First-principles data

[optB88-vdW] strontium aluminum niobate (Sr2AlNbO6) (P4/mmm, No. 123): volume per atom = 12.3 Å3/atom